We ran DFT (r2SCAN) on the fcc Al(111) / 3.2 O atoms per nm² / fcc Al(111) junction (listed from the bottom up, close-packed rows parallel, the two leads aligned) (remark: an idealized interface) and found that its shortest O-Al distance is 1.84 Å.
When O at the asymmetric 31° grain boundary (-5 -3 4)/(-3 2 1) in θ-CuAl2 (lowest-lying configuration found, 5.44 solute atoms nm⁻²) is calculated with DFT (r2SCAN) (remark: the solute changed the boundary's structure), the shortest O-Al distance is 1.77 Å and the mean Voronoi volume of the O solute atoms is 11.5 Å³.
When an interstitial O atom at the (310) boundary of a Σ5 [001] symmetric tilt bicrystal of CsCl-type RuAl (solute concentration per unit boundary area: 1.18 nm⁻²) is calculated with DFT (r2SCAN), the shortest O-Al distance is 1.78 Å, the shortest O-Ru distance is 2.24 Å, the Bader charge of the O solute is -1.70 e and the expansion normal to the boundary, relative to the clean one is 0.08 Å.